formula	symmetry	system	theory	remark	result
Pd3Pt2Y(0001) slab	R-3m, no. 166	21.1 Å thin film	HSE06 hybrid DFT	-	density of states within about 0.2 eV of the Fermi level 0.405 states/eV per atom
CuPt(001) slab	I4_1/amd, no. 141	3.8 Å thin film	TM	-	density of states within about 0.2 eV of the Fermi level 1.151 states/eV per atom
IrHf2Si2	Immm, no. 71	-	DFT-LDA	-	density of states within about 0.2 eV of the Fermi level 0.537 states/eV per atom
HfTiN2	P63/mmc	(11-20) surface, 6.1 Å film	r²SCAN+SOC	-	density of states within about 0.2 eV of the Fermi level 0.308 states/eV per atom
AlCuNi(001) slab	Cmcm, no. 63	7.6 Å thin film	DFT-LDA	-	density of states within about 0.2 eV of the Fermi level 0.458 states/eV per atom
VB3(001) slab	C2/m, no. 12	16.5 Å thin film	DFT (PBEsol)	-	density of states within about 0.2 eV of the Fermi level 0.374 states/eV per atom
IrNb2S6	C2/m, no. 12	freestanding sheet, thickness 1 layer	r²SCAN+D3(BJ)	-	density of states within about 0.2 eV of the Fermi level 0.150 states/eV per atom
BaZn2Sb2	P4/nmm	(100) surface, 5.0 Å film	DFT-LDA	doubtful	density of states within about 0.2 eV of the Fermi level 0.378 states/eV per atom
InNb5(101) slab	P4/mmm, no. 123	9.6 Å thin film	DFT (PBEsol)	-	density of states within about 0.2 eV of the Fermi level 0.845 states/eV per atom
HfSb2	I4/mcm, no. 140	-	HSE06 hybrid DFT	-	density of states within about 0.2 eV of the Fermi level 0.178 states/eV per atom
Ni4Pd3Co2(001) slab	C2/m, no. 12	11.0 Å thin film	DFT-LDA	-	density of states within about 0.2 eV of the Fermi level 1.409 states/eV per atom; spin polarisation near the Fermi level -75.75 %; largest spin moment on one atom 2.023 μB
Nb2TaSi6(001) slab	C222, no. 21	19.7 Å thin film	MS-B86bl	-	density of states within about 0.2 eV of the Fermi level 0.519 states/eV per atom
MnP-type IrSi(110) slab	-	8.4 Å thin film	SOGGA	-	density of states within about 0.2 eV of the Fermi level 0.466 states/eV per atom
Pd7Pt3(100) slab	C2/m, no. 12	6.9 Å thin film	r2SCAN meta-GGA	doubtful	density of states within about 0.2 eV of the Fermi level 1.806 states/eV per atom
IrRh2Ni2Al5	R3m	-	DFT-LDA	-	density of states within about 0.2 eV of the Fermi level 0.433 states/eV per atom
Sc6SiS5(010) slab	C2/m, no. 12	11.0 Å thin film	HSE06 hybrid DFT	-	density of states within about 0.2 eV of the Fermi level 0.400 states/eV per atom
C54 TiGe2	Fddd, no. 70	-	WC	-	density of states within about 0.2 eV of the Fermi level 0.361 states/eV per atom
TiHoGe(001) slab	P4/nmm, no. 129	7.6 Å thin film	PBEsol+U	-	density of states within about 0.2 eV of the Fermi level 2.369 states/eV per atom; spin polarisation near the Fermi level -57.47 %; largest spin moment on one atom 3.434 μB
CoSe2	-	(001) film, about 10 Å thick	MS-B86bl	-	density of states within about 0.2 eV of the Fermi level 0.750 states/eV per atom
Pt2YLa	Amm2, no. 38	-	DFT (PBEsol)	-	density of states within about 0.2 eV of the Fermi level 0.655 states/eV per atom; mean Fermi velocity 4.856 10⁵ m/s; shear modulus (Hill average) 31.16 GPa; Young's modulus (Hill average) 84.91 GPa; Poisson's ratio (Hill average) 0.362; longitudinal speed of sound in a polycrystal 3.590 km/s
Al4Cu2Ti	R3m, no. 160	-	SG4	-	density of states within about 0.2 eV of the Fermi level 0.500 states/eV per atom
CoRh2W	-	(100)-oriented slab, ~8 Å slab cut parallel to the {0001} planes of the hexagonal parent structure	DFT (PBEsol)	-	density of states within about 0.2 eV of the Fermi level 0.897 states/eV per atom; spin polarisation near the Fermi level -20.43 %; largest spin moment on one atom 0.965 μB
Rh2HfY2(100) slab	P4/mbm, no. 127	13.9 Å thin film	DFT (PBEsol)	-	density of states within about 0.2 eV of the Fermi level 1.008 states/eV per atom
BiMg2N(11-20) slab	R-3m, no. 166	9.9 Å thin film	HSE06 hybrid DFT	-	density of states within about 0.2 eV of the Fermi level 0.236 states/eV per atom